{"compound": "B2 CoAl", "space_group": "Pm-3m", "system": "+3% isotropic strain within the (111) plane", "method": "HSE", "V/N [A^3/atom]": 11.6}
{"compound": "ScNi4Cd", "space_group": "F-43m", "system": "fixed ScNi4Zn cell", "method": "GGA-PBEsol", "room-temperature resistivity [micro-ohm cm]": 11.0}